crystal & theory & E − E_start [eV] \\
\hline
Si: silicon with 4 H added, structure a4dc60 & r2SCAN meta-GGA & -3.30 \\